Calculated properties

[r2SCAN+rVV10] LaScO₃ in its perovskite form, (111) film at +2% biaxial strain, space group P21/c (remark: not checked against measurements): average La bond length = 2.528 Å, d_min of La bonds = 2.389 Å, effective coordination number (ECoN) of La = 6.6, max. La displacement from ideal site = 0.27 Å, average Sc bond length = 2.115 Å, d_min of Sc bonds = 2.095 Å